Calculated properties

| Formula | Case | Theory | Remark | Result |
|---|---|---|---|---|
| clean Si0.75Ge0.25(001)-(2×1) with ain-plane = a_Si (ε = −1.0%) | reaction GeH4(g) → GeH3* + H* (dissociative adsorption) at the two atoms of one dimer (bare Si and bare Si), 2.36 nm² cell | RPBE//r2SCAN+rVV10 | r2SCAN+rVV10 missed its lab check on barriers; one random arrangement of the alloy | activation energy with respect to the adsorbed reactant 0.39 eV; transition state energy with respect to the isolated reactants 0.40 eV; reverse barrier height Eb,rev 2.12 eV |
| Si(100)-p(2×2) (bare surface, buckled dimers) | reaction Si2H6 → SiH3* + SiH3*, 1.18 nm² cell | optB88-vdW//r2SCAN+rVV10 | r2SCAN+rVV10 missed its lab check on barriers; a lower path may exist; an approximate top, which may be no true saddle | energy barrier with respect to the adsorbed state 0.78 eV; TS energy relative to separated reactants 0.10 eV |
| amorphous SiO2 surface with an OH density of 4.1 nm⁻² | reaction O-H* + O-SiPh(OMe)2* → (O)2SiPh(OMe)* + MeOH (later ligand exchange; following O-H* + SiPh(OMe)3 → O-SiPh(OMe)2* + MeOH; the grafted Si is bonded to one O of the surface), 1.45 nm² cell | RPBE//r2SCAN+rVV10 | r2SCAN+rVV10 missed its lab check on barriers; a lower path may exist; may be largely strain; one patch of a glass that a learned potential made | forward activation energy 1.81 eV; activation energy of the reverse reaction starting from the adsorbed products 0.99 eV |
| β-Si3N4(0001) with 6.0 NH2 and 6.0 NH per nm² | etch step (*N)2(*NH)SiF + HF(g) → (*N)2SiF2···*NH2 (HF adding across the Si-N back bond (to *NH); biaxially strained by -4%), 1.38 nm² cell | HSE06-D3(BJ)//r2SCAN+rVV10 | r2SCAN+rVV10 missed its lab check on barriers; a lower path may exist | reaction barrier measured from the adsorbed initial state 1.48 eV; barrier height relative to the separated reactants 1.02 eV; back-reaction barrier 0.64 eV |
| non-crystalline InGaZnO4 with an adsorbate-free surface | reaction AlCl3 → AlCl2* + Cl* (dissociative adsorption), 1.16 nm² cell | HSE06-D3(BJ)//r2SCAN+rVV10 | r2SCAN+rVV10 missed its lab check on barriers; one patch of a glass that a learned potential made | ΔE‡ relative to the adsorbed reactants 0.01 eV; ETS relative to the separated reactants -3.95 eV; energy barrier in the reverse direction 0.27 eV; effective activation barrier E_eff (maximum height of any state above any preceding state) 0.01 eV |
| Si0.5Ge0.5(100)(2×1) with two H per dimer (one on each atom) | etch step (*Ge)2(*SiH)Ge(OH) + H2O(g) → (*Ge)(*SiH)Ge(OH)2 + *GeH (H2O breaking the Ge-Ge back bond), 1.22 nm² cell | HSE06-D3(BJ)//r2SCAN+rVV10 | r2SCAN+rVV10 missed its lab check on barriers; one random arrangement of the alloy | reaction barrier measured from the adsorbed initial state 1.76 eV; barrier height relative to the separated reactants 1.31 eV; back-reaction barrier 0.81 eV |
| amorphous HfO2 surface with an OH density of 6.7 nm⁻² | reaction [C4H9O3P]H* + Hf(OtBu)4 → [C4H9O3P]Hf(OtBu)3* + tBuOH (Hf(OtBu)4 = tetrakis(tert-butoxo)hafnium) at a full inhibitor layer of butylphosphonic acid (bound by BuPO3H2 + OH* → PC4H10O3* + H2O; 3.3 per nm²), less one molecule per cell,, 1.19 nm² cell | HSE06-D3(BJ)//r2SCAN+rVV10 | not checked against measurements; crowded by its periodic images; one patch of a glass that a learned potential made | energy barrier with respect to the adsorbed state 0.84 eV |
| otherwise H-terminated Ge(110) | reaction SiH2Cl2(g) → SiHCl2* + H* (dissociative adsorption) at two bonded surface atoms (bare Ge and bare Ge), 1.36 nm² cell | RPBE//r2SCAN+rVV10 | r2SCAN+rVV10 missed its lab check on barriers | activation energy with respect to the adsorbed reactant 0.86 eV; transition state energy with respect to the isolated reactants 1.11 eV; reverse barrier height Eb,rev 1.77 eV; ΔE‡_overall, largest rise from any state to a subsequent one 1.11 eV |
| otherwise H-covered Si(001)-2×1 | reaction SiHCl3(g) → SiHCl2* + Cl* (dissociative adsorption; SiHCl2 goes to the Si atom and Cl to the Sb atom) at the two atoms of one dimer (bare Si and bare Sb), 2.36 nm² cell | HSE06-D3(BJ)//r2SCAN+rVV10 with a ωB97M-V cluster correction | r2SCAN+rVV10 missed its lab check on barriers; a lower path may exist; other bonds change too; the surface rearranged as it relaxed | energy barrier measured from the start of the path 1.31 eV; transition state energy with respect to the isolated reactants 0.82 eV; reverse barrier height Eb,rev 0.86 eV; ΔE‡_overall, largest rise from any state to a subsequent one 1.31 eV |